GeS, sheet, -1.2% biaxial strain in its plane by PBEsol → m_e* 0.15 m_0
Cd₃S₂Se (P3m1), +1.5% biaxial strain in the (0001) plane, other dimensions held by PBE → m_e* 0.09 m_0